First-principles data

ωB97M-V/SMD//B3LYP-D4 with no outer waters run on uncharged aqueous species [Cu(CH₃O₃S)(H₂O)₃], roughly tetrahedral, singlet, ligand bound by 1 sulfuryl O; ligand, in any protonation state: methanesulfonate finished: Wiberg bond order from Cu to the ligand's sulfuryl O = 0.07, lowest Cu–OH2 Wiberg bond index = 0.08, highest Wiberg bond index (WBI) between Cu and a coordinated water molecule = 0.15
ωB97M-V/SMD//B3LYP-D4 with no outer waters run on uncharged aqueous species [Cu(HSO₄)(H₂O)₃], distorted seesaw, singlet, ligand bound by 1 sulfuryl O, protonated at sulfuryl O; ligand, in any protonation state: sulfate finished: Wiberg bond order from Cu to the ligand's sulfuryl O = 0.07, lowest Cu–OH2 Wiberg bond index = 0.05, highest Wiberg bond index (WBI) between Cu and a coordinated water molecule = 0.17